[ωB97M-V/SMD//B3LYP-D4 with 12 explicit outer waters] [In(H₂O)₆]³⁺ + C₆H₄N₃⁻ ⇌ [In(C₆H₄N₃)(H₂O)₅]²⁺ + H₂O in water, ligand, in any protonation state: benzotriazole (remark: this method missed its lab check; the method's mean absolute error on like measurements is 1.8 log units): log10 of the stability constant at 25 °C = 5.2, standard-state reaction Gibbs free energy (25 °C) = -29.4 kJ/mol
[TASK] O vacancy near the interface of monoclinic HfO₂(001) on amorphous SiO₂, d = 1.9 Å from interface 2 into a-SiO₂, local coordination 2 × Si (remark: one site in one model; a metastable level in HSE06; a nearby site is lower; a lower state of another sort isn't counted; the same calculation in HSE06 missed its lab check): thermodynamic transition level ε(+2/+1) referenced to the valence band maximum of monoclinic HfO₂ = 3.23 eV
[HSE06] c-BAs, (Hᵢ + As_{B}) complex, most stable configuration of each charge state (remark: not checked against measurements): charge-state transition level (0/1−) referenced to the VBM = 1.67 eV, pressure coefficient of ε(0/-1) − EV = 2 meV/GPa, d(EC − ET)/dp, 0/-1 level = -8 meV/GPa
[optB88-vdW//rev-vdW-DF2] CH₃/CoSi₂(110), Co/Si-terminated surface, 1.21 nm² of surface per periodic cell (remark: not checked against measurements; a forced packing, past saturation): mean energy of adsorption per adsorbed species at 13.2 nm⁻² (more negative = stronger binding, zero = unbound) = -1.28 eV